Computed values

We ran GGA-PBE on K$_{2}$PtP$_{2}$ (Cmcm) and found that its theoretical density is 4.08 g/cm^3 and its cohesive energy is 3.40 eV atom⁻¹.
We ran r2SCAN meta-GGA on NiZnGe (Cmce) and found that its theoretical density is 7.56 g/cm^3, its formation energy with respect to competing phases is 153 meV/atom, its cohesive energy is 3.39 eV atom⁻¹ and its DOS at the Fermi level is 0.48 per eV per atom.